DFT results

With r²SCAN+rVV10, we obtain for FrSbS₂ (C2/c) an electron effective mass me* along the b direction of 0.48 m₀, an electron mass 5° off the a-axis of 0.59 m₀ and an electron effective mass along a direction 5° from the reciprocal axis c* of 5.8 m₀.
Calculations on NbAgRb₂S₄ (Fddd) with r²SCAN+rVV10 yield a me* along a of 2.1 m₀, an electron effective mass me* along the b direction of 3.2 m₀ and a c-axis electron effective mass of 7.4 m₀.